First-principles data

GaN, Al<sub>Ga</sub>-Mn<sub>Ga</sub> associate, charge 0, spin 2, about Cs symmetry, nucleus: Ga with 4 N at 1.94 to 1.97 Å, 3.15 Å from the atom with the most spin, mean of 2 alike by HSE06 (remark: the isotropic part lacks core polarization) -> principal ⁶⁹Ga hyperfine value (smallest in size) 10.4 MHz, principal ⁶⁹Ga hyperfine value (middle in size) 10.7 MHz, principal ⁶⁹Ga hyperfine value (largest in size) 12.7 MHz